Simulation summary

Within r2SCAN meta-GGA, intermetallic La4Pt3 (R-3c, no. 167) is found to have a density of 9.70 g/cm³, an energy above competing phases of -6 meV/atom, a cohesive energy of 5.81 eV/atom and a states at Fermi level of 0.82 per eV per atom.

Ga4CdAs4S (R3m, no. 160) was studied in r2SCAN meta-GGA, where its electronic permittivity by r2SCAN equals 10.18.